Calculated properties

## α-cristobalite SiO2(101) with 4.9 single silanols per nm², reaction O-Si(SiCl3)Cl2* + glycol → O-Si(SiCl3)Cl(OCH2CH2OH)* + HCl (co-reactant's ligand exchange; following O-H* + Si2Cl6 → O-Si(SiCl3)Cl2* + HCl; the grafted Si is bonded to one O of the surface; SiCl3 = trichlorosilyl), 1.63 nm² cell
transition-state theory on HSE06-D3(BJ)//r2SCAN+rVV10 results
remark: r2SCAN+rVV10 missed its lab check on barriers; a higher saddle may lie on the way
base-10 logarithm of the forward reaction rate (s⁻¹ per vacant site) for the gaseous reactant at 1 Torr and 100 °C: 3.1
base-10 logarithm of the forward reaction rate (s⁻¹ per vacant site) for the gaseous reactant at 1 Torr and 200 °C: 2.1
base-10 logarithm of the forward reaction rate (s⁻¹ per vacant site) for the gaseous reactant at 1 Torr and 300 °C: 1.4
base-10 logarithm of the forward reaction rate (s⁻¹ per vacant site) for the gaseous reactant at 1 Torr and 400 °C: 1.0
base-10 logarithm of the forward reaction rate constant (s⁻¹) from the adsorbed complex at 100 °C: 4.7
base-10 logarithm of the forward reaction rate constant (s⁻¹) from the adsorbed complex at 200 °C: 6.3

## hydrogen-terminated diamond(111), with every top C atom carrying one hydrogen atom, reaction C-H* + ZnEt2 → C-ZnEt* + C2H6 (ligand exchange on a hydrogen-ended surface), A = 0.88 nm² per surface cell
transition-state theory on ωB97M-V//r2SCAN+rVV10 results
remark: not checked against measurements
log₁₀ of the rate of crossing the barrier from the gas, per free site, in s⁻¹, at p = 1 Torr and T = 100 °C: -30.8
log₁₀ of the rate of crossing the barrier from the gas, per free site, in s⁻¹, at p = 1 Torr and T = 200 °C: -24.2
log₁₀ of the rate of crossing the barrier from the gas, per free site, in s⁻¹, at p = 1 Torr and T = 300 °C: -19.8
log₁₀ of the rate of crossing the barrier from the gas, per free site, in s⁻¹, at p = 1 Torr and T = 400 °C: -16.7
log10 of the surface reaction rate constant in s⁻¹, starting from the adsorbed state, at 100 °C: -25.8
log10 of the surface reaction rate constant in s⁻¹, starting from the adsorbed state, at 200 °C: -17.7

## bare bixbyite In2O3(111), ligand transfer O* + SOF2 → O-SOF* + F*, which hands F to a top In atom (originally bonded to 5 O), 1.78 nm² cell
transition-state theory on HSE06-D3(BJ)//r2SCAN+rVV10 results
remark: not checked against measurements; a higher saddle may lie on the way
log10 of the rate per vacant site in s⁻¹ for barrier crossing from the gas phase, 1 Torr and 250 °C: 0.0
log10 of the rate per vacant site in s⁻¹ for barrier crossing from the gas phase, 1 Torr and 350 °C: 0.2

## clean GaP(001)-2×4 with mixed dimers, reaction Sb(CH3)3(g) → Sb(CH3)2* + CH3* (dissociative adsorption; Sb(CH3)2 goes to the P atom and CH3 to the Ga atom) at the two atoms of one dimer (bare Ga and bare P), 2.36 nm² cell
transition-state theory on RPBE//r2SCAN+rVV10 results
remark: r2SCAN+rVV10 missed its lab check on barriers
base-10 logarithm of the forward reaction rate (s⁻¹ per vacant site) for the gaseous reactant at 1 Torr and 400 °C: -9.3
base-10 logarithm of the forward reaction rate (s⁻¹ per vacant site) for the gaseous reactant at 1 Torr and 550 °C: -7.1
base-10 logarithm of the forward reaction rate (s⁻¹ per vacant site) for the gaseous reactant at 1 Torr and 700 °C: -5.6
base-10 logarithm of the forward reaction rate constant (s⁻¹) from the adsorbed complex at 400 °C: -1.3
base-10 logarithm of the forward reaction rate constant (s⁻¹) from the adsorbed complex at 550 °C: 1.3
base-10 logarithm of the forward reaction rate constant (s⁻¹) from the adsorbed complex at 700 °C: 3.0

## Ge(111) capped by a monolayer of H, one on each topmost Ge, etch step Br2(g) → Br (on a further Ge) + Br (on the site's own Ge), with the surface's Ge-Ge and Ge-Ge (the named bond) parted (the first reaction of Br2 near the Ge-Ge back bond of (*Ge)2GeBr2; once the site has reacted with 1 HBr), surface area of 1.25 nm² per cell
transition-state theory on r2SCAN+rVV10 results
remark: this method missed its lab check on barriers; a lower path may exist; another bond may react more easily
log10 of the rate per vacant site in s⁻¹ for barrier crossing from the gas phase, 1 Torr and 25 °C: -2.9
log10 of the rate per vacant site in s⁻¹ for barrier crossing from the gas phase, 1 Torr and 250 °C: -0.6
log10 of the rate per vacant site in s⁻¹ for barrier crossing from the gas phase, 1 Torr and 600 °C: 0.8
log10 of the surface reaction rate constant in s⁻¹ at 25 °C, from the adsorbed state: 0.2
log10 of the surface reaction rate constant in s⁻¹ at 250 °C, from the adsorbed state: 5.6
log10 of the surface reaction rate constant in s⁻¹ at 600 °C, from the adsorbed state: 8.5

## otherwise clean GaSb(110), reaction PH3(g) + CH3* → PH2* + CH4(g) (exchange with a surface group; the molecule's H atom bonds to the surface group's C atom, and the rest of the molecule stays on the surface) at a surface Ga atom, a neighbouring Sb bears H, 1.58 nm² cell
transition-state theory on rev-vdW-DF2//r2SCAN+rVV10 results
remark: not checked against measurements
log₁₀ of the rate of crossing the barrier from the gas, per free site, in s⁻¹, at p = 1 Torr and T = 400 °C: -2.5
log₁₀ of the rate of crossing the barrier from the gas, per free site, in s⁻¹, at p = 1 Torr and T = 550 °C: -1.7
log₁₀ of the rate of crossing the barrier from the gas, per free site, in s⁻¹, at p = 1 Torr and T = 700 °C: -1.1
log10 of the surface reaction rate constant in s⁻¹, starting from the adsorbed state, at 400 °C: 3.3
log10 of the surface reaction rate constant in s⁻¹, starting from the adsorbed state, at 550 °C: 4.9
log10 of the surface reaction rate constant in s⁻¹, starting from the adsorbed state, at 700 °C: 5.9

## H/Si<sub>0.5</sub>Ge<sub>0.5</sub>(100)-(2×1) at a coverage of one H on each dimer atom, etch step (*Ge)(*Si)(*SiH)GeH + HF(g) → (*Ge)(*SiH)GeHF + *SiH (HF breaking the Ge-Si back bond), initial Ge coordination: H 1.54, Si 2.40, Si 2.46, Ge 2.44 Å, 2.40 Å bond broken, cell area 1.22 nm²
transition-state theory on HSE06-D3(BJ)//r2SCAN+rVV10 with a ωB97M-V cluster correction results
remark: r2SCAN+rVV10 missed its lab check on barriers; one random arrangement of the alloy
base-10 logarithm of the reaction rate in s⁻¹ per unoccupied site, starting from the gaseous reactant at 1 Torr and 25 °C: -27.3
base-10 logarithm of the reaction rate in s⁻¹ per unoccupied site, starting from the gaseous reactant at 1 Torr and 250 °C: -14.2
base-10 logarithm of the reaction rate in s⁻¹ per unoccupied site, starting from the gaseous reactant at 1 Torr and 600 °C: -7.1
log10 k (k in s⁻¹, reaction from the adsorbed state, 25 °C): -21.1
log10 k (k in s⁻¹, reaction from the adsorbed state, 250 °C): -7.0

## H-Si(110) surface with each top Si atom singly terminated, etch step (*Si)(*SiH)2Si(OCH3) + HF(g) → (*Si)(*SiH)SiF(OCH3) + *SiH2 (HF breaking the Si-Si chain bond), simulation cell of 1.25 nm²
transition-state theory on HSE06-D3(BJ)//r2SCAN+rVV10 with a CCSD(T) cluster correction results
remark: r2SCAN+rVV10 missed its lab check on barriers
base-10 logarithm of the reaction rate in s⁻¹ per unoccupied site, starting from the gaseous reactant at 1 Torr and 25 °C: -27.5
base-10 logarithm of the reaction rate in s⁻¹ per unoccupied site, starting from the gaseous reactant at 1 Torr and 250 °C: -14.5
base-10 logarithm of the reaction rate in s⁻¹ per unoccupied site, starting from the gaseous reactant at 1 Torr and 600 °C: -7.5
log10 k (k in s⁻¹, reaction from the adsorbed state, 25 °C): -21.5
log10 k (k in s⁻¹, reaction from the adsorbed state, 250 °C): -6.9

## otherwise clean GaN(10-10), reaction GeH4(g) + NH2* → NH(GeH3)* + H2(g) (exchange with a surface group; the two bonds swap partners) at a surface Ga atom, a neighbouring N bears H, 1.32 nm² cell
transition-state theory on rev-vdW-DF2//r2SCAN+rVV10 results
remark: not checked against measurements
log₁₀ of the rate of crossing the barrier from the gas, per free site, in s⁻¹, at p = 1 Torr and T = 700 °C: 2.1
log₁₀ of the rate of crossing the barrier from the gas, per free site, in s⁻¹, at p = 1 Torr and T = 900 °C: 2.2
log₁₀ of the rate of crossing the barrier from the gas, per free site, in s⁻¹, at p = 1 Torr and T = 1100 °C: 2.2
log10[k(700 °C)/s⁻¹], starting from an intermediate: 8.6
log10[k(900 °C)/s⁻¹], starting from an intermediate: 9.4
log10[k(1100 °C)/s⁻¹], starting from an intermediate: 10.0

## (-111) face of β-ZrF<sub>4</sub>, ligand transfer F* + Zn(CH3)2 → CH3* + ZnF(CH3), which hands CH3 to a top Zr atom (originally bonded to 6 F), surface area of 1.80 nm² per cell
transition-state theory on rev-vdW-DF2//r2SCAN+rVV10 results
remark: r2SCAN+rVV10 missed its lab check on barriers; the products lie above the transition state
log10 of the rate per vacant site in s⁻¹ for barrier crossing from the gas phase, 1 Torr and 150 °C: -5.1
log10 of the rate per vacant site in s⁻¹ for barrier crossing from the gas phase, 1 Torr and 250 °C: -3.9
log10 of the rate per vacant site in s⁻¹ for barrier crossing from the gas phase, 1 Torr and 350 °C: -3.0
log10 of the surface reaction rate constant in s⁻¹ at 150 °C, from the adsorbed state: 1.6
log10 of the surface reaction rate constant in s⁻¹ at 250 °C, from the adsorbed state: 3.5
log10 of the surface reaction rate constant in s⁻¹ at 350 °C, from the adsorbed state: 4.8

## F-terminated rutile TiO<sub>2</sub>(110) with terminal and bridging fluorine densities of 5.2 and 5.2 nm⁻², respectively, etch step *TiF + HCl(g) → *TiF-Cl + H (on 1 O) (HCl splitting its H-Cl bond), surface area of 1.15 nm² per cell
transition-state theory on rev-vdW-DF2//r2SCAN+rVV10 results
remark: not checked against measurements; sensitive to the slab's thickness; the surface is metastable, as it has a lower form
log10 of the rate per vacant site in s⁻¹ for barrier crossing from the gas phase, 1 Torr and 25 °C: -19.8
log10 of the rate per vacant site in s⁻¹ for barrier crossing from the gas phase, 1 Torr and 250 °C: -10.4
log10 of the rate per vacant site in s⁻¹ for barrier crossing from the gas phase, 1 Torr and 600 °C: -5.2
log10 of the surface reaction rate constant in s⁻¹ at 25 °C, from the adsorbed state: -13.3
log10 of the surface reaction rate constant in s⁻¹ at 250 °C, from the adsorbed state: -2.9

## a-HfO<sub>2</sub> at a surface coverage of 6.7 OH/nm², reaction O-H* + InMe3 → O-InMe2* + CH4 (first ligand exchange), in-plane supercell area of 1.19 nm²
transition-state theory on rev-vdW-DF2//r2SCAN+rVV10 results
remark: r2SCAN+rVV10 missed its lab check on barriers; one patch of a glass that a learned potential made
base-10 logarithm of the forward reaction rate (s⁻¹ per vacant site) for the gaseous reactant at 1 Torr and 400 °C: 4.2
base-10 logarithm of the forward reaction rate constant (s⁻¹) from the adsorbed complex at 100 °C: 9.2
base-10 logarithm of the forward reaction rate constant (s⁻¹) from the adsorbed complex at 200 °C: 10.0
base-10 logarithm of the forward reaction rate constant (s⁻¹) from the adsorbed complex at 300 °C: 10.5
base-10 logarithm of the forward reaction rate constant (s⁻¹) from the adsorbed complex at 400 °C: 10.8

## clean InN (11-20) facet, reaction N2H4(g) → N2H3* + H* (dissociative adsorption; N2H3 goes to the In atom and H to the N atom) at two bonded surface atoms (bare In and bare N), A = 1.40 nm² per surface cell
transition-state theory on rev-vdW-DF2//r2SCAN+rVV10 results
remark: r2SCAN+rVV10 missed its lab check on barriers; a higher saddle may lie on the way
log₁₀ of the rate of crossing the barrier from the gas, per free site, in s⁻¹, at p = 1 Torr and T = 700 °C: 4.8
log10 of the surface reaction rate constant in s⁻¹, starting from the adsorbed state, at 400 °C: 5.0
log10 of the surface reaction rate constant in s⁻¹, starting from the adsorbed state, at 550 °C: 6.6
log10 of the surface reaction rate constant in s⁻¹, starting from the adsorbed state, at 700 °C: 7.7

## amorphous Si3N4 with 4.3 NH2 and 4.3 NH per nm², reaction NH2* + H2S → SH* + NH3 (surface group's replacement), 1.16 nm² cell
transition-state theory on RPBE//r2SCAN+rVV10 results
remark: not checked against measurements; a higher saddle may lie on the way; its edge-sharing tetrahedra may be unusually reactive; one patch of a glass that a learned potential made
base-10 logarithm of the forward reaction rate (s⁻¹ per vacant site) for the gaseous reactant at 1 Torr and 100 °C: -13.8
base-10 logarithm of the forward reaction rate (s⁻¹ per vacant site) for the gaseous reactant at 1 Torr and 200 °C: -10.5
base-10 logarithm of the forward reaction rate (s⁻¹ per vacant site) for the gaseous reactant at 1 Torr and 300 °C: -8.4
base-10 logarithm of the forward reaction rate (s⁻¹ per vacant site) for the gaseous reactant at 1 Torr and 400 °C: -6.9

## H-covered InP(001)-2×2, reaction Zn(CH3)2(g) + H* → ZnCH3* + CH4(g) (exchange with a surface group; the molecule's C atom bonds to the surface group's H atom, and the rest of the molecule stays on the surface) at a surface P atom, one hydrogen bonded to each dimer, in-plane cell area 1.39 nm²
transition-state theory on HSE06-D3(BJ)//r2SCAN+rVV10 results
remark: not checked against measurements
log₁₀ of the rate of crossing the barrier from the gas, per free site, in s⁻¹, at p = 1 Torr and T = 400 °C: -0.5
log₁₀ of the rate of crossing the barrier from the gas, per free site, in s⁻¹, at p = 1 Torr and T = 550 °C: 0.0
log₁₀ of the rate of crossing the barrier from the gas, per free site, in s⁻¹, at p = 1 Torr and T = 700 °C: 0.4
log10 of the surface reaction rate constant in s⁻¹, starting from the adsorbed state, at 400 °C: 5.4
log10 of the surface reaction rate constant in s⁻¹, starting from the adsorbed state, at 550 °C: 6.7
log10 of the surface reaction rate constant in s⁻¹, starting from the adsorbed state, at 700 °C: 7.6

## GeO<sub>2</sub>(110) (rutile, P4_2/mnm, clean surface), etch step *GeCl2 + HCl(g) → *GeCl2-Cl + H (on 1 O) (HCl splitting its H-Cl bond; once the site has reacted with 2 HCl), simulation cell of 1.07 nm²
transition-state theory on RPBE//r2SCAN+rVV10 results
remark: not checked against measurements; sensitive to the slab's thickness
base-10 logarithm of the reaction rate in s⁻¹ per unoccupied site, starting from the gaseous reactant at 1 Torr and 25 °C: -15.2
base-10 logarithm of the reaction rate in s⁻¹ per unoccupied site, starting from the gaseous reactant at 1 Torr and 250 °C: -7.7
base-10 logarithm of the reaction rate in s⁻¹ per unoccupied site, starting from the gaseous reactant at 1 Torr and 600 °C: -3.6

## LaF3(0001), ligand transfer F* + SiFCl3 → Cl* + SiF2Cl2, which hands Cl to a top La atom (originally bonded to 9 F), 1.33 nm² cell
transition-state theory on rev-vdW-DF2//r2SCAN+rVV10 results
remark: r2SCAN+rVV10 missed its lab check on barriers; a lower path may exist; other bonds change too
log10 of the rate per vacant site in s⁻¹ for barrier crossing from the gas phase, 1 Torr and 150 °C: 1.2
log10 of the rate per vacant site in s⁻¹ for barrier crossing from the gas phase, 1 Torr and 250 °C: 1.1
log10 of the rate per vacant site in s⁻¹ for barrier crossing from the gas phase, 1 Torr and 350 °C: 1.0
log10 of the surface reaction rate constant in s⁻¹ at 150 °C, from the adsorbed state: 8.0
log10 of the surface reaction rate constant in s⁻¹ at 250 °C, from the adsorbed state: 8.9
log10 of the surface reaction rate constant in s⁻¹ at 350 °C, from the adsorbed state: 9.5

## a-Si<sub>2</sub>N<sub>2</sub>O (1.7 NH<sub>2</sub> nm⁻², 3.4 OH nm⁻², 3.4 NH nm⁻²), etch step (*NH)(*O)Si(OH)2 + H2O(g) → (*O)Si(OH)3 + *NH2 (H2O breaking the Si-N back bond, with a neighbouring group of the surface as the proton's relay; once the site has reacted with 1 H2O), Si site, reactant r(Si-O) = 1.62, 1.63, 1.66 Å and r(Si-N) = 1.71 Å, rupture of the 1.71 Å bond, A<sub>cell</sub> = 1.18 nm²
transition-state theory on RPBE//r2SCAN+rVV10 results
remark: r2SCAN+rVV10 missed its lab check on barriers; its edge-sharing tetrahedra may be unusually reactive; one patch of a glass that a learned potential made; one site of one small amorphous model; the surface is metastable, as it has a lower form
base-10 logarithm of the reaction rate in s⁻¹ per unoccupied site, starting from the gaseous reactant at 1 Torr and 250 °C: -18.2
base-10 logarithm of the reaction rate in s⁻¹ per unoccupied site, starting from the gaseous reactant at 1 Torr and 600 °C: -10.1
log10 k (k in s⁻¹, reaction from the adsorbed state, 25 °C): -29.1
log10 k (k in s⁻¹, reaction from the adsorbed state, 250 °C): -11.4
log10 k (k in s⁻¹, reaction from the adsorbed state, 600 °C): -2.0

## hydroxylated rutile SnO2(110), with 4.7 terminal OH and 4.7 bridging OH per nm², reaction O-SnCl3* + H2O → O-SnCl2(OH)* + HCl (co-reactant's ligand exchange; following O-H* + SnCl4 → O-SnCl3* + HCl; the grafted Sn is bonded to one O and one OH of the surface), 1.29 nm² cell
transition-state theory on r2SCAN+rVV10 results
remark: this method missed its lab check on barriers; sensitive to the slab's thickness; the products lie above the transition state
log₁₀ of the rate of crossing the barrier from the gas, per free site, in s⁻¹, at p = 1 Torr and T = 100 °C: -1.4
log₁₀ of the rate of crossing the barrier from the gas, per free site, in s⁻¹, at p = 1 Torr and T = 200 °C: -0.7
log₁₀ of the rate of crossing the barrier from the gas, per free site, in s⁻¹, at p = 1 Torr and T = 300 °C: -0.3
log₁₀ of the rate of crossing the barrier from the gas, per free site, in s⁻¹, at p = 1 Torr and T = 400 °C: 0.0
log10 of the surface reaction rate constant in s⁻¹, starting from the adsorbed state, at 100 °C: 0.3
log10 of the surface reaction rate constant in s⁻¹, starting from the adsorbed state, at 200 °C: 3.0

## clean InAs(001)-β2(2×4), reaction Si2H6(g) → SiH3* + SiH3* (dissociative adsorption; SiH3 goes to the In atom and SiH3 to the As atom) at a threefold atom at the trench's edge and the dimer atom that it bears (bare In and bare As), A = 2.96 nm² per surface cell
transition-state theory on HSE06-D3(BJ)//r2SCAN+rVV10 results
remark: r2SCAN+rVV10 missed its lab check on barriers
log₁₀ of the rate of crossing the barrier from the gas, per free site, in s⁻¹, at p = 1 Torr and T = 400 °C: -4.2
log₁₀ of the rate of crossing the barrier from the gas, per free site, in s⁻¹, at p = 1 Torr and T = 550 °C: -3.1
log₁₀ of the rate of crossing the barrier from the gas, per free site, in s⁻¹, at p = 1 Torr and T = 700 °C: -2.3
log10 of the surface reaction rate constant in s⁻¹, starting from the adsorbed state, at 400 °C: 0.8
log10 of the surface reaction rate constant in s⁻¹, starting from the adsorbed state, at 550 °C: 2.8
log10 of the surface reaction rate constant in s⁻¹, starting from the adsorbed state, at 700 °C: 4.2

## hydroxylated α-Al<sub>2</sub>O<sub>3</sub>(0001) with 15.3 bridging OH per nm², reaction O-SiHCl2* + H2O → O-SiHCl(OH)* + HCl (co-reactant's ligand exchange; following O-H* + SiHCl3 → O-SiHCl2* + HCl; the grafted Si is bonded to one O of the surface), in-plane supercell area of 1.37 nm²
transition-state theory on HSE06-D3(BJ)//r2SCAN+rVV10 results
remark: r2SCAN+rVV10 missed its lab check on barriers
base-10 logarithm of the forward reaction rate (s⁻¹ per vacant site) for the gaseous reactant at 1 Torr and 100 °C: 3.2
base-10 logarithm of the forward reaction rate (s⁻¹ per vacant site) for the gaseous reactant at 1 Torr and 200 °C: 2.9
base-10 logarithm of the forward reaction rate (s⁻¹ per vacant site) for the gaseous reactant at 1 Torr and 300 °C: 2.7
base-10 logarithm of the forward reaction rate (s⁻¹ per vacant site) for the gaseous reactant at 1 Torr and 400 °C: 2.6
base-10 logarithm of the forward reaction rate constant (s⁻¹) from the adsorbed complex at 100 °C: 5.7
base-10 logarithm of the forward reaction rate constant (s⁻¹) from the adsorbed complex at 200 °C: 7.0

## clean Ge(001)-(2×1), reaction AsH3(g) → AsH2* + H* (dissociative adsorption; AsH2 goes to the B atom and H to the Ge atom) at the two atoms of one dimer (bare Ge and bare B), A = 2.56 nm² per surface cell
transition-state theory on RPBE//r2SCAN+rVV10 results
remark: r2SCAN+rVV10 missed its lab check on barriers
log₁₀ of the rate of crossing the barrier from the gas, per free site, in s⁻¹, at p = 1 Torr and T = 300 °C: -0.7
log₁₀ of the rate of crossing the barrier from the gas, per free site, in s⁻¹, at p = 1 Torr and T = 400 °C: -0.2
log₁₀ of the rate of crossing the barrier from the gas, per free site, in s⁻¹, at p = 1 Torr and T = 500 °C: 0.1
log10 of the surface reaction rate constant in s⁻¹, starting from the adsorbed state, at 300 °C: 8.6
log10 of the surface reaction rate constant in s⁻¹, starting from the adsorbed state, at 400 °C: 9.2

## pristine Al(111) surface, reaction H2O → OH* + H* (dissociative adsorption), A = 1.10 nm² per surface cell
transition-state theory on RPBE//r2SCAN+rVV10 results
remark: r2SCAN+rVV10 missed its lab check on barriers
log₁₀ of the rate of crossing the barrier from the gas, per free site, in s⁻¹, at p = 1 Torr and T = 100 °C: -5.0
log₁₀ of the rate of crossing the barrier from the gas, per free site, in s⁻¹, at p = 1 Torr and T = 200 °C: -3.4
log₁₀ of the rate of crossing the barrier from the gas, per free site, in s⁻¹, at p = 1 Torr and T = 300 °C: -2.4
log₁₀ of the rate of crossing the barrier from the gas, per free site, in s⁻¹, at p = 1 Torr and T = 400 °C: -1.6